| compound | space group | case | functional | remark | result |
|---|---|---|---|---|---|
| InCo₂Y | Pmma, #51 | Ag substitutional on In, 1 of 8 replaced | r2SCAN meta-GGA | doubtful | total spin moment per cell 26.72 Bohr magnetons |
| SrGeOSe₂ | P2₁2₁2₁, #19 | - | BEEF-vdW | - | average electron effective mass 0.34 m0 |
| CdK₄Cl₆ | R-3c, #167 | Zn substitutional on Cd, 1 of 4 replaced | PET-OMat-S (machine-learned potential) | - | energy of substitution 0.12 eV |
| 4Hb-TaSe₂ | P6₃/mmc, #194 | Cl substitutional on Se (site 1 of 2), 1 of 24 replaced | rev-vdW-DF2 | - | N(E) within ~0.4 eV of E_F 0.574 states/eV per atom |
| Co₅Fe₃ | P3m1, #156 | - | r2SCAN meta-GGA | - | theoretical bandgap energy 0.00 eV |
| PtHfGe | Pnma, #62 | - | PET-OMAD-S (machine-learned potential) | - | ΔE_f -0.97 eV atom⁻¹ |
| Zn₂Be₂STe₃ | P-4m2, #115 | neutral Te vacancy (next to 4 Zn), 32-atom supercell | B1WC | - | theoretical largest spacing between adjacent energy levels near the Fermi level 1.696 eV; theoretical gap between the highest occupied and lowest unoccupied levels 1.696 eV |
| MgCaP₂Se₆ | R3, #146 | two-dimensional structure, 3L | r2SCAN+rVV10 | - | electron affinity (EA) 4.04 eV |
| (100) AuCuCs₂Cl₆ surface | I4/mmm, #139 | 10.7 Å slab | DFT (PBEsol) | - | theoretical bandgap energy 0.56 eV |
| (100) PoGa₂Se₄ surface | I4/m, #87 | 3.8 Å slab | HSE06 hybrid DFT | - | theoretical bandgap energy 0.00 eV |
| Al₃CuPt₄Sr₂ | P-4m2, #115 | In substitutional on Al (4-fold site), 1 of 12 replaced | r2SCAN meta-GGA | - | energy of substitution 0.46 eV |
| Mo₅TiTa₃ | Cm, #8 | - | DFT (PBEsol) | - | ΔE_f -0.13 eV atom⁻¹ |